DFT results

LaAl3O6 (space group C2/c) by DFT-LDA → calculated band gap Eg 3.94 eV